Computed values

Q: What does r²SCAN+rVV10 give for S_O (6-fold site) in hexagonal perovskite Ba3LaRu2O9 (on 1 of 18 sublattice sites)?
A: The net spin magnetisation per cell is 6 Bohr magnetons and the maximum local spin moment is 0.874 Bohr magnetons.

Task: estimate the r²SCAN+rVV10 result for P substituting for Se (site 2 of 2) in V2CrS4Se2 (P3m1) (1 in 8) (remark: doubtful: the moment doesn't fit the electron count, so bands are partly filled on this k-mesh).
Answer: net spin magnetisation per cell 8.876 Bohr magnetons and maximum local spin moment 2.298 Bohr magnetons

Q: What does N12 give for Ag_Ir in Sr4IrO6 (R-3c, #167) (on 1 of 4 sublattice sites)?
A: The net spin magnetisation per cell is 6 Bohr magnetons and the maximum local spin moment is 0.808 Bohr magnetons.

Q: What does DFT-PBEsol give for In_Ge in Na2GeHfSe4 (P2/m, #10) (on 1 of 4 sublattice sites) (remark: doubtful)?
A: The net spin magnetisation per cell is 0.325 Bohr magnetons and the maximum local spin moment is 0.046 Bohr magnetons.

Task: estimate the r²SCAN+D3(BJ)-ATM result for a substitutional vanadium impurity at the hafnium site in HfAt4 (P-1, #2) (on 1 of 6 sublattice sites).
Answer: net spin magnetisation per cell 1 Bohr magnetons and maximum local spin moment 1.770 Bohr magnetons

Q: What does DFT-r2SCAN give for Al_Ni in BaTiNiP2 (I-4m2, #119) (on 1 of 5 sublattice sites) (remark: doubtful)?
A: The net spin magnetisation per cell is 1.093 Bohr magnetons.

Task: estimate the LAK result for Al substituting for Mo in a sheet of MoTe2 (25% Al) (remark: doubtful: the cell isn't fully relaxed).
Answer: net spin magnetisation per cell 2.75 Bohr magnetons and maximum local spin moment 0.975 Bohr magnetons

Q: What does SOGGA give for Sn_Ga in AgGa2AsSe2 (I-4m2, #119) (on 1 of 10 sublattice sites) (remark: doubtful: the moment doesn't fit the electron count, so bands are partly filled on this k-mesh)?
A: The net spin magnetisation per cell is 0.749 Bohr magnetons and the maximum local spin moment is 0.123 Bohr magnetons.

Task: estimate the MS-PBEl result for N_C in simple hexagonal graphite (carbon) (on 1 of 36 sublattice sites) (remark: doubtful).
Answer: net spin magnetisation per cell 0.375 Bohr magnetons and maximum local spin moment 0.036 Bohr magnetons

Task: estimate the r²SCAN+D3(BJ) result for a neutral Ga vacancy (site 1 of 6) in InGa3N4 (P3m1) (48-atom cell).
Answer: net spin magnetisation per cell 2.983 Bohr magnetons and maximum local spin moment 0.588 Bohr magnetons

Task: estimate the rev-vdW-DF2 result for Bi substituting for Si (site 2 of 7) in 21R-SiC (R3m) (4.76% Bi) (remark: doubtful).
Answer: net spin magnetisation per cell 0.360 Bohr magnetons and maximum local spin moment 0.039 Bohr magnetons

Q: What does DFT-PBEsol give for Ti_Lu in LiLuC2O6 (R-3, #148) (on 1 of 4 sublattice sites)?
A: The net spin magnetisation per cell is 1 Bohr magnetons and the maximum local spin moment is 0.772 Bohr magnetons.

Q: What does DFT-r2SCAN give for Sn_As (6-fold site) in Sr2CdAs2 (Cmc2_1, #36) (on 1 of 12 sublattice sites)?
A: The net spin magnetisation per cell is 1 Bohr magnetons and the maximum local spin moment is 0.274 Bohr magnetons.

Q: What does DFT-HSE06 give for Sb_Te (next to 2 Nb and 1 V) in a sheet of Nb3VTe8 (dopant: Sb, 12.5%) (remark: not the ground state)?
A: The net spin magnetisation per cell is 1.961 Bohr magnetons and the maximum local spin moment is 2.021 Bohr magnetons.

Q: What does DFT-r2SCAN give for a neutral Gd-on-Mn antisite in GdMnGe2O7 (Cmme) (44-atom cell)?
A: The net spin magnetisation per cell is 47 Bohr magnetons and the maximum local spin moment is 6.756 Bohr magnetons.

Task: estimate the HISS result for Fe substituting for Nb in Nb3S4 (P63/m) (8.33% Fe).
Answer: net spin magnetisation per cell 3.296 Bohr magnetons and maximum local spin moment 3.261 Bohr magnetons

Q: What does r²SCAN+rVV10 give for Au_Al in rock-salt aluminium nitride (on 1 of 16 sublattice sites)?
A: The net spin magnetisation per cell is 2 Bohr magnetons and the maximum local spin moment is 0.791 Bohr magnetons.

Task: estimate the r²SCAN+rVV10 result for a neutral N interstitial in Mg14MnGa (P-6m2) (48-atom cell) (remark: doubtful).
Answer: net spin magnetisation per cell 12.28 Bohr magnetons

Q: What does DFT (LDA) give for neutral N_Ga (site 1 of 3) in Ga3SiCN3 (Pm, #6) (periodic cell with 32 atoms)?
A: The net spin magnetisation per cell is 2 Bohr magnetons and the maximum local spin moment is 0.801 Bohr magnetons.

Q: What does DFT (LDA) give for a neutral P vacancy (site 1 of 2) in Rb2P3 (Fmmm) (30-atom cell)?
A: The net spin magnetisation per cell is 0.989 Bohr magnetons and the maximum local spin moment is 0.238 Bohr magnetons.

Q: What does SCAN+rVV10 give for neutral Va_Cs in CsH2N (P1, #1) (periodic cell with 52 atoms)?
A: The net spin magnetisation per cell is 1 Bohr magnetons and the maximum local spin moment is 0.121 Bohr magnetons.

Task: estimate the OFR2 result for neutral Va_Ta in TiTaFeCo (F-43m, #216) (periodic cell with 32 atoms) (remark: doubtful).
Answer: net spin magnetisation per cell 11.4 Bohr magnetons

Q: What does DFT-r2SCAN give for Pd_Ta (site 1 of 2) in triclinic bismuth orthotantalate (on 1 of 4 sublattice sites)?
A: The net spin magnetisation per cell is 1 Bohr magnetons and the maximum local spin moment is 0.250 Bohr magnetons.

Task: estimate the DFT-PBEsol result for a neutral Li vacancy in LiScPb2O6 (R3) (40-atom cell).
Answer: net spin magnetisation per cell 1 Bohr magnetons and maximum local spin moment 0.166 Bohr magnetons